First-principles data

compound & symmetry & system & theory & remark & result \\
\hline
ordered YOBr0.5I0.5 & P4mm & - & HSE12 & - & calculated band gap 4.82 eV \\
CoAg(11-20) surface & P3m1 & 5.4 Å film & HSE12 & doubtful: it includes the strain energy of another functional's geometry & surface energy 1.22 J/m2 \\
monoclinic aluminum orthoniobate & - & cadmium substitutional on aluminum, 1 in 6 & r²SCAN+D3(BJ)-ATM & - & net spin moment of the cell 1 μB; largest spin moment on one atom 0.373 μB \\
SrO4Cl2 & Ccce & two-dimensional (2D) nanosheet, 2 layers & HSE06+D3 & - & cleavage energy 0.18 J/m2 \\
Mg2SeI2 & P-3m1 & - & rVV10 & - & elastic constant C13 10.88 GPa; elastic constant C33 38.57 GPa; elastic constant C44 7.96 GPa; Poisson's ratio (Hill average) 0.272 \\
Ta4W2Mo3 & P-3m1 & titanium substitutional on molybdenum (8-fold site), 1 in 12 & DFT-r2SCAN & - & lattice constant a 4.539 Å; lattice constant c 8.389 Å; mean distance from the doped site to its 8 nearest neighbours 2.808 Å; change in volume per atom 0.234 % \\
Zr8Zn4In3Ga & Immm & - & MACE-MPA-0 (machine-learned potential) & - & shear modulus (Hill average) 42.05 GPa; Young's modulus (Hill average) 109.4 GPa; highest zone-centre vibration of the computed cell 205.2 cm⁻¹; Poisson's ratio (Hill average) 0.300; longitudinal speed of sound in a polycrystal 4.491 km/s; transverse speed of sound in a polycrystal 2.399 km/s \\
K2PbSeTe & P-1 & Sn substituting for Pb, 1 in 6 & r²SCAN+rVV10 & - & substitution energy 0.04 eV \\
ScZnIn & P31m & magnesium substitutional on zinc (next to 3 In and 6 Sc), 1 in 9 & optPBE-vdW & doubtful: it includes the strain energy of another functional's geometry & substitution energy 0.45 eV \\
Pt3AgCu8 & Pmmm & cadmium substitutional on copper (site 4 of 5), 1 in 32 & PET-MAD-S 1.6 (machine-learned potential) & - & substitution energy 0.09 eV \\
FeSi-type cobalt monosilicide & - & antimony substitutional on cobalt, 25% Sb & DFT-PBEsol & - & mean distance from the doped site to its 13 nearest neighbours 3.039 Å; change in volume per atom 34.93 % \\
BaIr8P4 & I4/m & (110) surface, 22.0 Å film & HSEsol & - & density of states within about 0.2 eV of the Fermi level 0.294 states/eV per atom \\
HfTi2Al2 & P4/mbm & - & rVV10 & - & density of states within about 0.2 eV of the Fermi level 1.029 states/eV per atom \\
TaV2 Laves phase & Fd-3m & sodium substitutional on tantalum, 1 in 8 & DFT-PBEsol & - & substitution energy 4.77 eV \\
Y2IrNi & P2_1/m & - & DFT-PBEsol & - & energy of formation -0.62 eV/atom \\
Ir4Ni5(110) surface & I4/mmm & 11.0 Å film & DFT-r2SCAN & - & mean distance to the nearest neighbour 2.534 Å; distance between the film's outermost nuclei 9.056 Å; shortest distance between two atoms 2.510 Å \\